Simulation summary

Cu2CdSnS2Se2 in C2, (001) biaxial strain, ε = +0.75% by HSE -> computed electronic band gap 0.9 eV
BaLaS2F in P4/nmm by HISS+SOC -> computed electronic band gap 1.5 eV
GaNbO4 in C2/m, -0.75% biaxial strain in the (001) plane by HSE -> computed electronic band gap 5.1 eV
LaYTa2O8 in C2 by PBE0-1/3 -> computed electronic band gap 7.3 eV
pyrite-type GeN2 in Pa-3, (001) biaxial strain, ε = +1.5% by HSE -> computed electronic band gap 3.5 eV
CdBeZn2S4 in P3m1, +6.75% shear strain between [1-100] and [0001] by WC -> computed electronic band gap 1.6 eV
BaB2GeO6 in R-3, uniaxial [0001] strain of +1.5%, laterally clamped by r2SCAN+D3(BJ) -> computed electronic band gap 5.0 eV
Nb5Si in Cmmm by HISS -> computed electronic band gap 0.0 eV